SiO$_2$(101) surface (α-cristobalite) bearing 4.9 OH/nm² as single silanols, reaction O-Co(C5H5)* + N2H4 → O-Co(NHNH2)* + CpH (co-reactant's ligand exchange; following O-H* + CoCp2 → O-Co(C5H5)* + CpH; the grafted Co is bonded to one O and one OH of the surface), 1.63 nm² supercell / HSE06-D3(BJ)//r²SCAN+rVV10 (remark: r2SCAN+rVV10 missed its lab check on barriers; a lower path may exist; a spin crossing wasn't calculated; its electronic state is in doubt; the reference surface isn't in its lowest form) / transition-state energy (relative to the separated reactants) 0.64 eV